Simulation summary

At the GGA-PBEsol level, PbSi5C3Ge3 (#156) shows a computed band gap of 0.00 eV.